First-principles data

vdW-DF-cx predicts that the (010) surface of PtPdGeSi (Pmc21) (6.2 Å film) (remark: doubtful: it includes the strain energy of another functional's geometry) has a surface formation energy of 2.08 J/m².

LDA gives a (112̄0)-oriented surface of MgCd₂SeTe₂ (P3m1, no. 156) (8.9 Å thick) (remark: doubtful: it includes the strain energy of another functional's geometry) a surface formation energy of 0.38 J/m².

PET-MAD-S 1.6 (machine-learned potential) predicts that the (010) surface of TiPdSi2 (P21/m) (7.0 Å film) has a surface formation energy of 1.28 J/m².

As measured, ZnSe (F-43m) has a surface energy of 0.6 J/m² ((110) face, fracture energy, fracture experiments). PBEsol+D3(BJ) gives a (101̄0)-oriented surface of wurtzite zinc(II) selenide (7.0 Å thick) (remark: doubtful: it includes the strain energy of another functional's geometry) a surface formation energy of 0.68 J/m².